beta-silicon nitride (space group P6₃/m), N vacancy, charge 0, spin 1/2, on the N site with 3 Si at a mean 1.73 Å, about Cs symmetry, nucleus: N with 3 Si at 1.73 Å, 4.37 Å from the atom with the most spin, mean of 2 alike by r²SCAN on HSE06 geometries (remark: in a test radical the isotropic part was over 25% off the all-electron value) => isotropic ¹⁴N hyperfine coupling a 2.42 MHz, axial ¹⁴N hyperfine coupling b (A∥ = a + 2b) 0.28 MHz
wurtzite gallium nitride (space group P6₃mc), complex formed by an Al-on-Ga substitution and a Ga vacancy, charge -1, spin 1, about C1 symmetry, nucleus: N with 3 Ga at 1.86 to 1.87 Å, 3.47 Å from the atom with the most spin by r²SCAN on HSE06 geometries (remark: in a test radical the isotropic part was over 25% off the all-electron value) => isotropic ¹⁴N hyperfine coupling a 6.46 MHz, axial ¹⁴N hyperfine coupling b (A∥ = a + 2b) 2.83 MHz
wurtzite aluminum nitride, aluminum–nitrogen divacancy, charge +1, spin 1/2, about C1 symmetry, nucleus: N with 3 Al at 1.79 to 1.82 Å, 3.4 Å from the atom with the most spin by PBEsol on HSE06 geometries => isotropic ¹⁴N hyperfine coupling a 4.86 MHz, axial ¹⁴N hyperfine coupling b (A∥ = a + 2b) 5.29 MHz, net spin on the atom (in its Voronoi cell) 0.115 electrons
sinoite (disilicon dinitride oxide), Zn-on-Si substitution, charge -1, spin 1/2, about C1 symmetry, nucleus: N with 2 Si at 1.65 to 1.67 Å and 1 Zn at 1.93 Å, 3.02 Å from the atom with the most spin by r²SCAN on HSE06 geometries (remark: in a test radical the isotropic part was over 25% off the all-electron value) => isotropic ¹⁴N hyperfine coupling a 16.6 MHz, axial ¹⁴N hyperfine coupling b (A∥ = a + 2b) 4.08 MHz